Computed values

cubic La2Rh2O7 (Fd-3m, No. 227) was studied in DFT (r2SCAN), where its avg. Bader vol. (La) equals 17.4 Å^3, its avg. Bader vol. (Rh) equals 11.5 Å^3 and its avg. Bader vol. (O) equals 12.2 Å^3.
orthorhombic Cs2KGaSb2 (Ibam, No. 72) was studied in r²SCAN+rVV10, where its avg. Bader vol. (Cs) equals 44.0 Å^3, its avg. Bader vol. (K) equals 22.5 Å^3, its avg. Bader vol. (Ga) equals 20.5 Å^3 and its avg. Bader vol. (Sb) equals 53.4 Å^3.
tetragonal SrNiGeSi2 (I4mm, No. 107) was studied in DFT (r2SCAN), where its avg. Bader vol. (Sr) equals 16.9 Å^3, its avg. Bader vol. (Ni) equals 15.7 Å^3, its avg. Bader vol. (Ge) equals 20.9 Å^3 and its avg. Bader vol. (Si) equals 17.4 Å^3.
Within DFT (r2SCAN), orthorhombic TaNbNi4Ir2 (Amm2, No. 38) is found to have an avg. Bader vol. (Ta) of 12.2 Å^3, an avg. Bader vol. (Nb) of 11.9 Å^3, an avg. Bader vol. (Ni) of 11.6 Å^3 and an avg. Bader vol. (Ir) of 17.2 Å^3.
rhombohedral Li2CaMg2Si2 (R-3m, No. 166) was studied in DFT (r2SCAN), where its avg. Bader vol. (Li) equals 3.7 Å^3, its avg. Bader vol. (Ca) equals 15.7 Å^3, its avg. Bader vol. (Mg) equals 7.4 Å^3 and its avg. Bader vol. (Si) equals 50.3 Å^3.
Within r²SCAN+rVV10, monoclinic Li2YBiTe4 (P2/m, No. 10) is found to have an avg. Bader vol. (Li) of 4.3 Å^3, an avg. Bader vol. (Y) of 16.5 Å^3, an avg. Bader vol. (Bi) of 25.5 Å^3 and an avg. Bader vol. (Te) of 45.2 Å^3.
rhombohedral GeSb2Se4 (R-3m, No. 166) was studied in r²SCAN+rVV10, where its avg. Bader vol. (Ge) equals 18.0 Å^3, its avg. Bader vol. (Sb) equals 22.4 Å^3 and its avg. Bader vol. (Se) equals 29.2 Å^3.
triclinic Cu3OF5 (P-1, No. 2) was studied in DFT (r2SCAN), where its avg. Bader vol. (Cu) equals 8.6 Å^3, its avg. Bader vol. (O) equals 12.4 Å^3 and its avg. Bader vol. (F) equals 11.9 Å^3.
hexagonal Mg2Cu3Al (P6_3/mmc, No. 194) was studied in DFT (r2SCAN), where its avg. Bader vol. (Mg) equals 6.1 Å^3, its avg. Bader vol. (Cu) equals 20.7 Å^3 and its avg. Bader vol. (Al) equals 13.3 Å^3.
cubic HfAu3Al (Pm-3m, No. 221) was studied in DFT (r2SCAN), where its avg. Bader vol. (Hf) equals 13.2 Å^3, its avg. Bader vol. (Au) equals 23.1 Å^3 and its avg. Bader vol. (Al) equals 7.0 Å^3.
Within r²SCAN+U, monoclinic Pb2Mo(PO4)(P2O7) (P2_1/c, No. 14) is found to have an avg. Bader vol. (Pb) of 21.9 Å^3, an avg. Bader vol. (Mo) of 12.6 Å^3, an avg. Bader vol. (P) of 2.8 Å^3 and an avg. Bader vol. (O) of 15.1 Å^3.
Within DFT (r2SCAN), orthorhombic LaRhIrAl5 (Imm2, No. 44) is found to have an avg. Bader vol. (La) of 22.7 Å^3, an avg. Bader vol. (Rh) of 34.9 Å^3, an avg. Bader vol. (Ir) of 38.2 Å^3 and an avg. Bader vol. (Al) of 10.3 Å^3.
Within DFT (r2SCAN), orthorhombic Bi3PtO7 (C222_1, No. 20) is found to have an avg. Bader vol. (Bi) of 17.1 Å^3, an avg. Bader vol. (Pt) of 12.9 Å^3 and an avg. Bader vol. (O) of 13.1 Å^3.
Within DFT (r2SCAN), tetragonal ZrCoRu2B (P4/mmm, No. 123) is found to have an avg. Bader vol. (Zr) of 12.7 Å^3, an avg. Bader vol. (Co) of 12.2 Å^3, an avg. Bader vol. (Ru) of 17.0 Å^3 and an avg. Bader vol. (B) of 6.9 Å^3.
Within r²SCAN+rVV10, monoclinic BaYAgTe2Se (C2/m, No. 12) is found to have an avg. Bader vol. (Ag) of 21.6 Å^3, an avg. Bader vol. (Ba) of 27.8 Å^3, an avg. Bader vol. (Y) of 16.2 Å^3, an avg. Bader vol. (Te) of 41.0 Å^3 and an avg. Bader vol. (Se) of 35.3 Å^3.
Within DFT (r2SCAN), orthorhombic Li2CeO3 (Cmmm, No. 65) is found to have an avg. Bader vol. (Li) of 3.4 Å^3, an avg. Bader vol. (Ce) of 15.9 Å^3 and an avg. Bader vol. (O) of 17.6 Å^3.
Within DFT (r2SCAN), tetragonal NaPmCr2O8 (I-4m2, No. 119) is found to have an avg. Bader vol. (Na) of 8.1 Å^3, an avg. Bader vol. (Pm) of 15.5 Å^3, an avg. Bader vol. (Cr) of 7.0 Å^3 and an avg. Bader vol. (O) of 16.1 Å^3.
Within DFT (r2SCAN), hexagonal Gd2Fe2I (P6_3/mmc, No. 194) is found to have an avg. Bader vol. (Gd) of 20.5 Å^3, an avg. Bader vol. (Fe) of 20.6 Å^3 and an avg. Bader vol. (I) of 41.5 Å^3.
MoNi14Al (P4/mmm) was studied in DFT (r2SCAN), where its avg. Bader vol. (Mo) equals 12.6 Å^3, its avg. Bader vol. (Ni) equals 11.2 Å^3 and its avg. Bader vol. (Al) equals 4.9 Å^3.
orthorhombic Mn2TeO6 (Pbcm, No. 57) was studied in r²SCAN+U, where its avg. Bader vol. (Mn) equals 7.8 Å^3, its avg. Bader vol. (Te) equals 8.7 Å^3 and its avg. Bader vol. (O) equals 12.2 Å^3.
orthorhombic ordered Hf0.25Ti0.75N (Cmmm, No. 65) was studied in DFT (r2SCAN), where its avg. Bader vol. (Hf) equals 10.2 Å^3, its avg. Bader vol. (Ti) equals 8.0 Å^3 and its avg. Bader vol. (N) equals 11.6 Å^3.
Within r²SCAN+rVV10, orthorhombic ordered FrI0.25Cl0.75 (Cmmm, No. 65) is found to have an avg. Bader vol. (Fr) of 45.9 Å^3, an avg. Bader vol. (I) of 59.4 Å^3 and an avg. Bader vol. (Cl) of 41.0 Å^3.
Within DFT (r2SCAN), Pd2Au2Sn (Imma) is found to have an avg. Bader vol. (Pd) of 15.8 Å^3, an avg. Bader vol. (Au) of 19.7 Å^3 and an avg. Bader vol. (Sn) of 17.0 Å^3.
Cs2CePd3S6 (Fmmm) was studied in r²SCAN+rVV10, where its avg. Bader vol. (Cs) equals 36.6 Å^3, its avg. Bader vol. (Ce) equals 18.2 Å^3, its avg. Bader vol. (Pd) equals 19.8 Å^3 and its avg. Bader vol. (S) equals 27.2 Å^3.